DFT results

3C-SiC was studied in vdW-DF, where its computed band gap equals 1.69 eV. Experiment gives it a band gap of 2.3 eV (3C, indirect).
Within DFT-PBE, CrPtSb2 (P-3m1) is found to have a density of states within about 0.2 eV of the Fermi level of 0.565 states/eV per atom, a mean Fermi velocity of 5.328 10⁵ m/s, a spin polarisation near the Fermi level of -1.97 % and a largest spin moment on one atom of 3.605 μB.